Calculated properties

Formula  Symmetry  System  Method  Remark  Result  observed
W5N6  P6322  -  r2SCAN  -  ΔEf -0.5 eV per atom  -
BaGe2  P-3m1  (01-11) surface  r2SCAN  -  γ_surf 0.5 J/m2  -
K2Pd3Ge  R-3m  -  r2SCAN  -  average volume per atom 20 Å^3/atom  -
AuSe2  P-3m1  -  optB86b-vdW  -  total magnetic moment per atom 0.0 Bohr magnetons per atom  -
Sr2CrRuO6  P63mc  -  r2SCAN  -  ΔEf -2.4 eV per atom  -
LaAgRuO4  Pmc21  -  r2SCAN  -  ρ_calc 6.69 g/cc; energy relative to competing phases 96 meV atom⁻¹; cohesive energy per atom 5.35 eV per atom  -
Cs4LiInSn3  Cc  start: r²SCAN  G₀W₀@r2SCAN  -  lowest direct Eg^QP (G0W0 from r2SCAN) 1.54 eV; Eg,dir − Eg (G0W0 on r2SCAN) 0.00 eV  -
InTaF8  P-1  -  r2SCAN+rVV10  -  average volume per atom 16 Å^3/atom  -
NiO  P63/mmc  -  HSE06  -  ΔEf -1.4 eV per atom  NiO (Fm-3m): formation enthalpy -240.6 kJ/mol, or -1.247 eV/atom (298 K, composition NiO1.005)
Nb4V12BeB9  P4/mcc  -  r2SCAN  -  average volume per atom 11 Å^3/atom  -
GeWO5  P4/n  -  r2SCAN+rVV10  -  total magnetic moment per atom 0.0 Bohr magnetons per atom  -
Cu3Sb2  Pnma  -  r2SCAN+rVV10  -  average volume per atom 17 Å^3/atom  -
Sc6Co8Ir8Si7  Fm-3m  (110) surface  r2SCAN  -  γ_surf 2.1 J/m2  -
double perovskite Sr2FeWO6  -  -  r2SCAN+U  -  calculated bandgap 1.6 eV  -
Cu2FeRh3O7  R3m  -  r2SCAN+U  -  K0 198 GPa  -
VPd5Se  P4/mmm  -  PBEsol  -  ΔEf -0.2 eV per atom  -
SrPdBi2  P21/m  without spin polarization  r2SCAN  -  ΔEf -0.7 eV per atom  -
MnFe2Co  I4/mmm  -  r2SCAN  -  ρ_calc 7.98 g/cc; energy relative to competing phases 195 meV atom⁻¹; cohesive energy per atom 4.28 eV per atom; DOS at the Fermi level 0.53 per eV per atom  -
NbO2F  R-3m  -  r2SCAN  -  ΔEf -3.0 eV per atom  -
Fe6O8(OH)2·H2O  C2  element: Fe  PBEsol+U+V  -  mean U_LR 6.17 eV; mean linear-response V (metal–ligand) 1.04 eV; d-orbital contribution to the valence band maximum from PBEsol+U+V 17 %  -
Au2ScRuO6  Amm2  -  r2SCAN  -  ΔEf -1.3 eV per atom  -
RuV2O7  I-42d  -  r2SCAN+rVV10  -  maximum on-site magnetic moment 0.44 μ_B; volume magnetization μ0M 0.00 T; FM stabilisation energy against the most favourable competing order -40 meV per magnetic atom  -
cubic GeSe  -  (110) surface plane  PBEsol  perhaps lowered by a distortion  γ_surf 0.3 J/m2  -
Lu2VO5  Cmcm  -  r2SCAN+U  -  ρ_calc 8.06 g/cc; energy relative to competing phases 146 meV atom⁻¹  -
SrFe4Si2P2  I4/mmm  -  r2SCAN  -  ρ_calc 5.76 g/cc; energy relative to competing phases 378 meV atom⁻¹; cohesive energy per atom 4.25 eV per atom; DOS at the Fermi level 0.34 per eV per atom  -
ThCr2GeC  Cmcm  -  PBEsol  -  total magnetic moment per atom 0.0 Bohr magnetons per atom  -
BiMoO4  P-1  -  r2SCAN+rVV10  -  ΔEf -1.8 eV per atom  -
CsAuI4O12  P-1  (100) surface plane  r2SCAN  -  ionization potential 7.0 eV  -
InGaSeS  R3m  light: sun, lifetime: 1, gap: HSE06, bands: semilocal  AMSET (on r2SCAN's bands)  -  electron drift mobility in the PV cell 472.0 cm²/Vs; hole drift mobility in the PV cell 84.8 cm²/Vs  -
TaFe3  P4/mmm  -  r2SCAN  -  μ_0M (r2SCAN) 1.18 T  -
AgSbTe  P3m1  -  r2SCAN+rVV10  -  G 13 GPa; tensile modulus 36 GPa  -
ThFe4Ni8  I4/mmm  -  r2SCAN with spin-orbit coupling, self-consistent  -  K (self-consistent r2SCAN+SOC) 0.77 MJ/m³; self-consistent r2SCAN magnetic anisotropy energy per magnetic atom 0.065 meV  -